Computed values

thermal ALD of Co on Co(0001) from Co(N,N′-dimethylacetamidinate)2, then H₂O₂ (doses: 10 Pa for 2 s then 100 Pa for 10 s, with 5 s purges, Me-amd: N,N'-dimethylacetamidinate) was studied in a mean-field microkinetic model on rev-vdW-DF2 (worse than guessing on published processes) (remark: this model missed its lab check; may miss an oxide, with no Hubbard U; the model has no sink for the precursor's carbon, so any that stays limits growth; saturation is unsure, as dense layers rebuild the surface; self-limited growth), where its net Co gain per ALD cycle at a substrate temperature of 400 °C equals 4.5 atoms/nm².

thermal atomic layer deposition of CoSi₂ from CoH(PF₃)₄ followed by SiH₃Cl on the Si-terminated CoSi₂(111) surface (doses: 10 Pa for 2 s then 100 Pa for 10 s, with 5 s purges) was studied in a mean-field microkinetic model on optB88-vdW//rev-vdW-DF2 (worse than guessing on published processes) (remark: this model missed its lab check; growth from the precursor alone may be false; some by-products' volatility is assumed; unlimited, CVD-like growth from an endless supply of gas), where its net Co gain per ALD cycle at a substrate temperature of 300 °C equals 0.26 atoms/nm² and its net Si gain per ALD cycle at a substrate temperature of 300 °C equals 0.53 atoms/nm².